At the DFT-r2SCAN level, O-deficient site (V_O) with added H close to the a-HfO2/a-Al2O3 interface (a-Al2O3 side of interface 1, d = 1.9 Å) (remark: one site in one model; a lower structure may be missing; the passivant doesn't stay bonded at the defect; not checked against measurements) shows an energy to release H to an interstitial site 4.6 Å into amorphous Al2O3, Fermi level at the VBM of amorphous HfO2 of 0.39 eV.